| Compound | Space group | System | Functional | Remark | Result |
|---|---|---|---|---|---|
| 4H-silicon carbide | P6_3mc | silicon-site scandium complexed with interstitial fluorine, 4H polytype, charge 0, C1 symmetry, local vibrational mode: the only one, mainly a stretch of C-F | RPBE at r2SCAN's lattice | - | harmonic frequency 987 1/cm |
| β-Si3N4(0001) with 6.0 NH2 and 6.0 NH per nm² | - | band of the Si-N stretch of NH2 bonded to Si (mixed with the motion of the slab's own bonds; rock of NH2 bonded to Si; 7 modes per cell) at the reacting site after the step N-MoF5* + N2H4 → N-MoF4(NHNH2)* + HF (earlier: MoF6 binds at N-H and loses F as HF; one surface proton had also moved), 1.5 nm² cell | r2SCAN+rVV10 | such values missed their lab check in r2SCAN+rVV10; the product may have lower forms | mean harmonic wavenumber weighted by IR intensity 875 1/cm; harmonic wavenumber ν̃ of the deuterated analogue (D instead of H) 809 1/cm |
| Ru(0001) with hcp-site O at one-quarter-monolayer coverage in a (2×2) arrangement | - | band of the antisymmetric deformation of CH3 bonded to Al (2 modes per cell) at the reacting site after the step AlMe3 → AlMe2* + Me*, 1.0 nm² supercell | r2SCAN+rVV10 | such values missed their lab check in r2SCAN+rVV10; the product may have lower forms | mean harmonic wavenumber weighted by IR intensity 1431 1/cm; harmonic wavenumber ν̃ of the deuterated analogue (D instead of H) 1035 1/cm |
| α-cristobalite SiO2(101) slab bearing 4.9 single silanols (≡Si-OH) per square nanometer of surface | - | band of the Si-O stretch of OH bonded to Si (mixed with the motion of the slab's own bonds; the lower in wavenumber of 2 such; one mode per cell) at the reacting site before the step O-HfI3* + H2O → O-HfI2(OH)* + HI (earlier: HfI4 binds at O-H and loses I as HI), 1.6 nm² supercell | DFT (PBEsol) | such values missed their lab check in r2SCAN+rVV10 | harmonic vibrational frequency 911 1/cm |
| polar orthorhombic hafnium oxide | Pca2_1 | oxygen-site carbon complexed with hafnium-site magnesium, charge +1, at a 3-fold site of O, C1 symmetry, local vibrational mode: the 2nd highest of 2, an asymmetric O-C-O stretch | HSE06 at r2SCAN's lattice | its lab check passed, but had no case like this | harmonic frequency 955 1/cm |
| quartz-type germanium dioxide | - | oxygen vacancy complexed with interstitial hydrogen, charge +1, C1 symmetry, local vibrational mode: the 2nd highest of 4, a bend or wag of H across its bond to O | HSE06 at r2SCAN's lattice | - | harmonic frequency 1288 1/cm |
| clean Mo(110) surface | - | band of the in-plane vibration of H bonded to three Mo (mixed with the up-and-down vibration of H bonded to three Mo; 2 modes per cell) at the reacting site after the step Me* → CH2* + H* (earlier: Me is adsorbed alone), 1.1 nm² supercell | rev-vdW-DF2 | such values missed their lab check in r2SCAN+rVV10; the product may have lower forms | mean harmonic wavenumber weighted by IR intensity 792 1/cm |
| hexagonal lanthanum oxide | - | lanthanum-site aluminum complexed with oxygen-site nitrogen, charge -1, at a 4-fold site of O, C1 but nearly Cs symmetry, local vibrational mode: the 3rd highest of 4 | RPBE at r2SCAN's lattice | its lab check passed, but had no case like this | harmonic frequency 608 1/cm |